PBE0-D3(BJ) predicts that the gas-phase reaction InH2(NEt2) → InH + HNEt2 has a magnitude of the imaginary vibrational frequency at the first-order saddle point of 1227 cm⁻¹, a TS In-H bond distance (cleaving bond) of 1.770 Å, a TS In-N bond distance (cleaving bond) of 2.231 Å and a forming N-H bond length in the transition state of 1.681 Å.